DFT results

Crystal, Space group, System, Method, Remark, Result
SrMgNiGa, R3m, "(11-20) surface, 8.5 Å film", PBEsol, -, density of states within about 0.2 eV of the Fermi energy 0.731 states/eV per atom
hexagonal CuNiLa2Ge2, P-6m2, "(11-20) facet, 6.2 Å thick film", PBEsol, -, density of states within about 0.2 eV of the Fermi energy 0.869 states/eV per atom
orthorhombic Ga2CuSc, Cmcm, -, optPBE-vdW, -, density of states within about 0.2 eV of the Fermi energy 0.438 states/eV per atom
rhombohedral TcNa2I6, R-3, "nanosheet, 1 ML", LDA, -, density of states within about 0.2 eV of the Fermi energy 1.490 states/eV per atom
Nb4AgSnC2, P-6m2, "(11-20) surface, 6.3 Å film", HSE06, -, density of states within about 0.2 eV of the Fermi energy 0.457 states/eV per atom
tetragonal Sn2AlNb5, I4/mcm, "(101) facet, 6.9 Å thick film", PBEsol, -, density of states within about 0.2 eV of the Fermi energy 0.939 states/eV per atom
orthorhombic NiRuTi2Ge2, Pmn2_1, "(100) facet, 5.7 Å thick film", HSE06, "doubtful: the cells may differ in a second way, such as a distortion that only some of them made, so their differences needn't come from the stated change", density of states within about 0.2 eV of the Fermi energy 0.300 states/eV per atom
tetragonal Al4PtIr3, P4/mmm, "(110) facet, 10.3 Å thick film", LDA, -, density of states within about 0.2 eV of the Fermi energy 0.464 states/eV per atom
tetragonal Fe2Sm2O3Se2, I4/mmm, "(100) facet, 3.9 Å thick film", PBEsol, -, density of states within about 0.2 eV of the Fermi energy 1.920 states/eV per atom; spin polarization around the Fermi energy 86.02 %; largest on-site spin moment 5.061 μB
TiMoSe4, C2/m, "sheet, 1 layer", HSE06+D3(BJ), -, density of states within about 0.2 eV of the Fermi energy 0.259 states/eV per atom
cubic PdAsS, P2_13, "(001) facet, 8.9 Å thick film", r²SCAN+SOC, -, density of states within about 0.2 eV of the Fermi energy 0.440 states/eV per atom
CaPtAl, P-62m, "(10-10) surface, 17.8 Å film", PBEsol, doubtful, density of states within about 0.2 eV of the Fermi energy 0.448 states/eV per atom
tetragonal NbTi2Mg, P4/mmm, "(110) facet, 4.7 Å thick film", HSE06, -, density of states within about 0.2 eV of the Fermi energy 0.951 states/eV per atom
cubic AlScYMg, F-43m, "(110) facet, 5.0 Å thick film", PBEsol, -, density of states within about 0.2 eV of the Fermi energy 1.644 states/eV per atom
RuCo4Ni, Amm2, "(110) surface, 6.4 Å film", PBEsol, -, density of states within about 0.2 eV of the Fermi energy 1.449 states/eV per atom; spin polarization around the Fermi energy -34.80 %; largest on-site spin moment 1.858 μB
orthorhombic GaIrGe2, Cmcm, "(110) facet, 10.7 Å thick film", PBEsol, -, density of states within about 0.2 eV of the Fermi energy 0.311 states/eV per atom
orthorhombic Sn2IrEu, Cmcm, -, HSE06, -, density of states within about 0.2 eV of the Fermi energy 0.312 states/eV per atom; spin polarization around the Fermi energy -1.18 %; largest on-site spin moment 6.932 μB
rhombohedral Cu2NiPd, R-3m, "(10-10) facet, 5.2 Å thick film", WC, -, density of states within about 0.2 eV of the Fermi energy 0.972 states/eV per atom; spin polarization around the Fermi energy -47.29 %; largest on-site spin moment 0.651 μB
monoclinic Zn2AuPd8, C2/m, "(001) facet, 5.9 Å thick film", HSE12, -, density of states within about 0.2 eV of the Fermi energy 0.354 states/eV per atom
tetragonal NiHf2Si2, P4/mbm, "(100) facet, 12.3 Å thick film", PBEsol, -, density of states within about 0.2 eV of the Fermi energy 0.449 states/eV per atom
hexagonal AlMgCa, P-62m, "(10-10) facet, 6.8 Å thick film", r2SCAN, doubtful, density of states within about 0.2 eV of the Fermi energy 0.785 states/eV per atom
orthorhombic In5Ir2Ba, Immm, "(010) facet, 11.8 Å thick film", LDA, -, density of states within about 0.2 eV of the Fermi energy 0.570 states/eV per atom
rhombohedral InPt2Ba, R-3m, "(11-20) facet, 9.3 Å thick film", r2SCAN, doubtful, density of states within about 0.2 eV of the Fermi energy 0.402 states/eV per atom
orthorhombic MoW, Amm2, "(010) facet, 4.4 Å thick film", r²SCAN+SOC, doubtful, density of states within about 0.2 eV of the Fermi energy 0.877 states/eV per atom